DFT-r2SCAN predicts that CaScNi4 intermetallic [F-43m, No. 216] has an average atomic basin volume of calcium from Bader analysis of 11.8 Å^3, an average atomic basin volume of scandium from Bader analysis of 11.4 Å^3 and an average atomic basin volume of nickel from Bader analysis of 15.4 Å^3. DFT-r2SCAN gives the neodymium cobalt boride NdCo12B6 [R-3m, No. 166] a zz component of the B electric-field-gradient tensor in its principal axis system of 0.69 ×10²¹ V/m², a boron electric field gradient (EFG) asymmetry parameter of 0.63, a modulus of the boron nuclear quadrupole coupling e²Qq/h of 0.676 MHz and a max. NQR freq. (B) of 0.359 MHz. r2SCAN shifted to the HSE06 gap predicts that the rubidium mercury actinium fluoride Rb2HgAcF8 [P-1, No. 2] has an index of refraction at 589 nm along a principal axis tilted 43° from b of 1.51, a n(589 nm) at 29° from c of 1.75 and a principal refractive index at 589 nm (42° from a) of 1.78. r2SCAN+rVV10 predicts that the yttrium indium telluride Y5InTe4 [I4/m, No. 87] has a bulk modulus B0 of 63 GPa. r2SCAN+rVV10 predicts that the sodium cerium silver selenide NaCeAgSe3 [P21/m, No. 11] has an Ag–Se nearest-neighbor distance of 2.61 Å, a Ce–Se nearest-neighbor distance of 2.84 Å and a Na–Se nearest-neighbor distance of 3.10 Å. DFT-r2SCAN gives KZrS2F [P21/m, No. 11] an average atomic basin volume of potassium from Bader analysis of 20.7 Å^3, an average atomic basin volume of zirconium from Bader analysis of 12.0 Å^3, an average atomic basin volume of sulfur from Bader analysis of 32.7 Å^3 and an average atomic basin volume of fluorine from Bader analysis of 17.0 Å^3. DFT-r2SCAN predicts that KNa2CuH4 [I-4] has a CBM effective mass of 0.82 m_0. DFT-HSE06 predicts that the lithium calcium cerium oxide Li6CaCeO6 [P-31c, No. 163] has a computed lowest direct bandgap of 4.52 eV and a computed Eg^SOC of 4.45 eV.